Formula & Space group & System & Method & Remark & Result & measured \\
\hline
CrCaNaF$_{6}$ & P312, No. 149 & - & r2SCAN+U & the magnetic order is undecided & net spin moment 0.3 μB per atom & - \\
Al$_{2}$GaBO$_{6}$ & Pmn2$_{1}$, No. 31 & - & DFT-r2SCAN & - & net spin moment 0.0 μB per atom & - \\
ReMoCl$_{7}$ & P2$_{1}$/c, No. 14 & - & r2SCAN+U+rVV10 & - & enthalpy of formation -1.0 eV per atom & - \\
BaSiO3 & R-3 & - & DFT-r2SCAN & - & enthalpy of formation -3.1 eV per atom & BaSiO3 (P212121): formation enthalpy -1623.6 kJ/mol (298 K) \\
VMo3O6 & R3 & - & DFT-r2SCAN & - & ρ$_{calc}$ 6.80 g cm⁻³; decomposition energy (negative if stable) 73 meV atom⁻¹; atomisation energy per atom 5.88 eV per atom; electronic density of states at the Fermi level N(E$_{F}$) 0.06 per eV per atom & - \\
FeBaO$_{3}$ & I4/mmm, No. 139 & - & DFT-r2SCAN & - & enthalpy of formation -2.2 eV per atom & - \\
CdAsF$_{7}$ & Pmma, No. 51 & NM calculation & DFT-r2SCAN & - & calculated E$_{gap}$ 4.6 eV & - \\
OsMo$_{2}$B$_{2}$ & P4/mbm, No. 127 & - & DFT-PBE & - & bulk modulus B$_{0}$ 325 GPa & - \\